Simulation summary

LDA gives ordered Ge0.75Si0.25 (space group #115) (+1.5% uniaxial strain parallel to [100]) a strain energy per atom of 2.135 meV/atom and an axial stress under uniaxial loading (tensile positive) of 2.130 GPa. PET-OMAD-S (machine-learned potential) predicts that Hf3TiN4 (space group Pm-3m) (+3% biaxial strain in the (001) plane) has a strain energy per atom of 33.71 meV/atom and a ⟨σ∥⟩ (tension positive) of 15.57 GPa. PBE+D4 gives ordered In0.25Ga0.75Te0.5Se0.5 (space group #156) (-1.6% (0001) biaxial strain) a strain energy per atom of 4.169 meV/atom and a ⟨σ∥⟩ (tension positive) of -1.521 GPa. PET-OMAD-S (machine-learned potential) predicts that Pt3PdSi4 (space group Pm) (+1.5% biaxial strain in the (010) plane) has a strain energy per atom of 3.583 meV/atom and a ⟨σ∥⟩ (tension positive) of 2.577 GPa.